Computed values

Compound	Symmetry	Case	Theory	Remark	Result
HfZrO4	Pc	tungsten–oxygen complex (W_Hf–O_i), polar orthorhombic phase, Hf and Zr in alternate (001) planes, charge -1, spin 1/2, about C1 symmetry, nucleus: Hf with 7 O at 2.07 to 2.26 Å, 3.6 Å from the atom with the most spin	r²SCAN on HSE06 geometries	-	Voronoi spin population of the atom 0.006 electrons
C	Fd-3m	Be on C's site, charge 0, spin 1, about Cs symmetry, nucleus: C with 3 C at 1.50 to 1.52 Å and 1 Be at 1.61 Å, 2.74 Å from the atom with the most spin	r²SCAN on HSE06 geometries	-	Voronoi spin population of the atom 0.068 electrons
wurtzite GaN	P6_3mc	manganese–zinc complex (Mn_Ga–Zn_Ga), charge +1, spin 1, about Cs symmetry, nucleus: Mn with 4 N at 1.75 to 1.83 Å, part of the defect and with the most spin	HSE06	-	Voronoi spin population of the atom 2.217 electrons; Ns↑ − Ns↓ in the atom's PAW sphere 0.016 electrons; spin-up minus spin-down p occupation in the atom's PAW sphere -0.007 electrons; d-orbital spin population in the atom's PAW sphere 2.180 electrons
zinc-blende GaP	-	silicon–vacancy complex (Si_Ga–Va_P), charge +1, spin 1/2, about Cs symmetry, nucleus: P with 1 Si at 2.29 Å and 3 Ga at 2.39 Å, 2.29 Å from the atom with the most spin, mean of 2 alike	HSE06	this charge is never the stable one	Voronoi spin population of the atom 0.049 electrons; Ns↑ − Ns↓ in the atom's PAW sphere 0.003 electrons; spin-up minus spin-down p occupation in the atom's PAW sphere 0.021 electrons; d-orbital spin population in the atom's PAW sphere 0.003 electrons
InGaZnO4	P2/m	tungsten–zinc complex (W_In–Zn_Ga), Ga and Zn ordered in rows, charge +1, spin 1/2, on the In site with 6 O at a mean 2.19 Å, about C1 symmetry, nucleus: W with 6 O at 1.87 to 2.07 Å, part of the defect and with the most spin	DD-PBE0 on HSE06 geometries	-	Voronoi spin population of the atom 0.766 electrons
diamond cubic Si	-	selenium–hydrogen complex (Se_Si–H_i), charge 0, spin 1/2, about C3v symmetry, nucleus: Si with 4 Si at 2.36 Å, 5.86 Å from the atom with the most spin, mean of 6 alike	HSE06	the cell is far too small for this state	Voronoi spin population of the atom 0.009 electrons; Ns↑ − Ns↓ in the atom's PAW sphere 0.002 electrons; spin-up minus spin-down p occupation in the atom's PAW sphere 0.001 electrons
4H-SiC	P6_3mc	boron–fluorine complex (B_Si–F_C), 4H polytype, charge +1, spin 1/2, on the hexagonal site of Si and the quasi-cubic site of C, about C1 symmetry, nucleus: Si with 4 C at 1.88 to 1.89 Å, 2.9 Å from the atom with the most spin	DD-PBE0 on HSE06 geometries	this charge is never the stable one	Voronoi spin population of the atom 0.029 electrons
hexagonal La2O3	-	nitrogen–vacancy complex (N_O–Va_O), charge 0, spin 1/2, on the O site with 6 La at a mean 2.73 Å and the O site with 4 La at a mean 2.39 Å, about Cs symmetry, nucleus: La with 6 O at 2.36 to 2.85 Å and 1 N at 2.41 Å, 5.49 Å from the atom with the most spin	HSE06	-	Voronoi spin population of the atom 0.001 electrons; d-orbital spin population in the atom's PAW sphere 0.001 electrons
baddeleyite (ZrO2)	-	platinum substitutional on zirconium (Pt_Zr), charge +1, spin 1/2, about C1 symmetry, nucleus: Pt with 6 O at 1.93 to 2.10 Å, part of the defect, 1.93 Å from the atom with the most spin	PBEsol on HSE06 geometries	-	Voronoi spin population of the atom 0.332 electrons
α-quartz SiO2	P3_221	aluminum–sulfur complex (Al_Si–S_O), charge +2, spin 1/2, about C1 symmetry, nucleus: Al with 4 O at 1.66 to 1.92 Å and 1 Si at 2.62 Å, part of the defect, 3.57 Å from the atom with the most spin	r²SCAN on HSE06 geometries	-	Voronoi spin population of the atom 0.001 electrons
diamond-cubic Ge	Fd-3m	Si on Ge's site next to interstitial H, at the measured lattice, charge 0, spin 1/2, about C3v symmetry, nucleus: Ge with 4 Ge at 2.44 to 2.45 Å, 8.41 Å from the atom with the most spin, mean of 3 alike	HSE06	this charge is never the stable one; probably depends on the cell's size	Voronoi spin population of the atom 0.012 electrons; Ns↑ − Ns↓ in the atom's PAW sphere 0.004 electrons; spin-up minus spin-down p occupation in the atom's PAW sphere 0.004 electrons
monoclinic HfO2	-	barium–carbon complex (Ba_Hf–C_O), charge +1, spin 1/2, on the O site with 3 Hf at a mean 2.08 Å, about C1 symmetry, nucleus: Hf with 7 O at 2.01 to 2.25 Å, 3.15 Å from the atom with the most spin	PBEsol on HSE06 geometries	this charge is never the stable one	Voronoi spin population of the atom 0.017 electrons
wurtzite AlN	P6_3mc	carbon–titanium complex (C_N–Ti_Al), charge -1, spin 1/2, about Cs symmetry, nucleus: Ti with 1 C at 1.93 Å and 3 N at 2.02 to 2.10 Å, part of the defect and with the most spin	PBEsol on HSE06 geometries	-	Voronoi spin population of the atom 0.741 electrons
rutile SnO2	P42/mnm	Al on Sn's site next to Ga on Sn's site, charge -1, spin 1/2, about Cs symmetry, nucleus: Sn with 6 O at 2.04 to 2.19 Å, 2.19 Å from the atom with the most spin	HSE06	-	Voronoi spin population of the atom -0.006 electrons; Ns↑ − Ns↓ in the atom's PAW sphere -0.004 electrons; spin-up minus spin-down p occupation in the atom's PAW sphere -0.007 electrons; d-orbital spin population in the atom's PAW sphere -0.002 electrons; f-orbital spin population in the atom's PAW sphere 0.001 electrons
zinc-blende GaAs	F-43m	Ag on Ga's site, charge -1, spin 1/2, about C1 symmetry, nucleus: As with 4 Ga at 2.45 to 2.47 Å, 3.95 Å from the atom with the most spin	r²SCAN on HSE06 geometries	sensitive to the k-mesh	Voronoi spin population of the atom 0.037 electrons
beta-Si3N4	-	magnesium–phosphorus complex (Mg_Si–P_Si), charge +1, spin 1, about C1 symmetry, nucleus: Si with 4 N at 1.71 to 1.74 Å, 4.57 Å from the atom with the most spin	PBEsol on HSE06 geometries	-	Voronoi spin population of the atom 0.000 electrons